Task: estimate the r²SCAN result for Sc3VRu4 (P4/mmm).
Answer: nearest neighbours (V–Ru) 2.62 Å and nearest neighbours (Sc–Ru) 2.71 Å

Task: estimate the r²SCAN+U result for FeSb3(PO4)6 (No. 146).
Answer: nearest neighbours (P–O) 1.49 Å, nearest neighbours (Sb–O) 1.95 Å and nearest neighbours (Fe–O) 1.98 Å

Task: estimate the r²SCAN+U+rVV10 result for RbCoBr3 (No. 194).
Answer: nearest neighbours (Co–Br) 2.60 Å and nearest neighbours (Rb–Br) 3.67 Å

Q: What does r²SCAN give for MnPaPu2O8 (No. 2)?
A: The nearest neighbours (Mn–O) is 1.91 Å, the nearest neighbours (Pa–O) is 2.14 Å and the nearest neighbours (Pu–O) is 2.23 Å.

Q: What does r²SCAN give for TaMn4Ni15 (No. 123)?
A: The nearest neighbours (Mn–Ni) is 2.49 Å, the nearest neighbours (Ni–Ni) is 2.50 Å and the nearest neighbours (Ta–Ni) is 2.53 Å.

Q: What does r²SCAN give for La4InGa2 (No. 166)?
A: The nearest neighbours (La–Ga) is 3.10 Å and the nearest neighbours (La–In) is 3.35 Å.

Q: What does r²SCAN give for Mn2FeB2 (No. 127)?
A: The nearest neighbours (B–B) is 1.81 Å, the nearest neighbours (Fe–B) is 2.20 Å and the nearest neighbours (Mn–B) is 2.20 Å.

Task: estimate the r²SCAN result for Ba3DyPu2O9 (No. 164).
Answer: nearest neighbours (Pu–O) 2.13 Å, nearest neighbours (Dy–O) 2.23 Å and nearest neighbours (Ba–O) 3.03 Å

Q: What does r²SCAN give for YCoAl3 (No. 62)?
A: The nearest neighbours (Co–Al) is 2.33 Å and the nearest neighbours (Y–Co) is 3.01 Å.

Q: What does r²SCAN give for CoCrSe3 (No. 36)?
A: The nearest neighbours (Co–Se) is 2.48 Å and the nearest neighbours (Cr–Se) is 2.49 Å.

Q: What does r²SCAN+rVV10 give for C14H16AlNS2 (No. 2)?
A: The nearest neighbours (H–C) is 1.08 Å, the nearest neighbours (N–C) is 1.33 Å, the nearest neighbours (C–C) is 1.37 Å, the nearest neighbours (C–S) is 1.71 Å and the nearest neighbours (Al–C) is 1.98 Å.

Q: What does r²SCAN+rVV10 give for Cs2Y7CBr18 (R-3)?
A: The nearest neighbours (Y–C) is 2.59 Å, the nearest neighbours (Y–Br) is 2.78 Å and the nearest neighbours (Cs–Br) is 3.83 Å.

Q: What does r²SCAN give for Sr4Au3Al (Pmm2)?
A: The nearest neighbours (Au–Al) is 2.65 Å, the nearest neighbours (Au–Au) is 2.92 Å and the nearest neighbours (Sr–Au) is 3.22 Å.

Q: What does r²SCAN give for Sc3Rh3Ge2Si (P-62m)?
A: The nearest neighbours (Rh–Si) is 2.46 Å, the nearest neighbours (Rh–Ge) is 2.60 Å and the nearest neighbours (Sc–Ge) is 2.75 Å.

Task: estimate the r²SCAN+U result for LiCo(SO4)(OH) (No. 14).
Answer: nearest neighbours (H–O) 0.97 Å, nearest neighbours (S–O) 1.47 Å, nearest neighbours (Li–O) 1.93 Å and nearest neighbours (Co–O) 2.04 Å

Q: What does r²SCAN give for Ba2YB18 (No. 123)?
A: The nearest neighbours (B–B) is 1.63 Å, the nearest neighbours (Y–B) is 3.05 Å and the nearest neighbours (Ba–B) is 3.09 Å.